DFT results

[rev-vdW-DF2] elementary step cyclo[C(CHC)CH(O)CCHCHCH]* + O* -> cyclo[C(CHC)CCHCHCCH(O)]* + OH* on the Ru(10-15) surface: C-H distance in the transition state (breaking bond) = 1.49 Å, H-O distance in the transition state (forming bond) = 1.18 Å, magnitude of the transition state's imaginary frequency (rigid slab) = 1539 cm-1, net Bader charge on the adsorbate in the transition state = -2.27 e, zero-point correction to the forward barrier = -0.13 eV
[rev-vdW-DF2] reaction cyclo[C(CH2CH3)CH2CHCHCHCH]* → PhEt* + H* on Mo(111), PhEt: ethylbenzene: C-H distance in the transition state (breaking bond) = 1.54 Å, magnitude of the transition state's imaginary frequency (rigid slab) = 828 cm-1, net Bader charge on the adsorbate in the transition state = -1.18 e, zero-point correction to the forward barrier = -0.16 eV
[rev-vdW-DF2] bond scission of adsorbed CH2CH(CH2)O that gives CH2CH(CH)O* and H* on iridium (211): C-H distance in the transition state (breaking bond) = 1.45 Å, magnitude of the transition state's imaginary frequency (rigid slab) = 562 cm-1, net Bader charge on the adsorbate in the transition state = -0.65 e, zero-point correction to the forward barrier = -0.13 eV
[rev-vdW-DF2] the reaction C2H5* → C2H4* + H* on Si-terminated Mo3Si(110): C-H distance in the transition state (breaking bond) = 1.70 Å, magnitude of the transition state's imaginary frequency (rigid slab) = 586 cm-1, net Bader charge on the adsorbate in the transition state = -1.06 e, zero-point correction to the forward barrier = -0.16 eV
[rev-vdW-DF2] reaction cyclo[CH2CH2CH2CHCHCH]* → chd* + H* on Al-terminated γ-TiAl(110), chd: 1,3-cyclohexadiene: C-H distance in the transition state (breaking bond) = 1.58 Å, magnitude of the transition state's imaginary frequency (rigid slab) = 1114 cm-1, net Bader charge on the adsorbate in the transition state = -1.09 e, zero-point correction to the forward barrier = -0.20 eV
[rev-vdW-DF2] the reaction CCHCHCHC* + O* → CCHCCHC* + OH* on Ni(111) (remark: a much lower path may exist): C-H distance in the transition state (breaking bond) = 1.44 Å, H-O distance in the transition state (forming bond) = 1.27 Å, magnitude of the transition state's imaginary frequency (rigid slab) = 1544 cm-1, net Bader charge on the adsorbate in the transition state = -1.69 e, zero-point correction to the forward barrier = -0.20 eV
[rev-vdW-DF2] step in which adsorbed CH2CH(CH)O and adsorbed O react to give adsorbed CH2CH(C)O and adsorbed OH on Rh(211): C-H distance in the transition state (breaking bond) = 1.36 Å, H-O distance in the transition state (forming bond) = 1.27 Å, magnitude of the transition state's imaginary frequency (rigid slab) = 1539 cm-1, net Bader charge on the adsorbate in the transition state = -1.30 e, zero-point correction to the forward barrier = -0.14 eV